amorphous SiO2 surface model (OH coverage = 4.1 nm⁻²), band of the Si-O stretch of OH bonded to Si (mixed with the motion of the slab's own bonds; 4 modes per cell) at the reacting site after the step O-H* + SiMe3(NEt2) → O-SiMe2(NEt2)* + CH4, computational cell 1.5 nm² in area / DFT-PBEsol (remark: not checked against measurements; one small patch, and a learned potential made the glass; the product may have lower forms; rough, from few k-points) / infrared intensity per cell, sum of the two in-plane polarizations 750 km/mol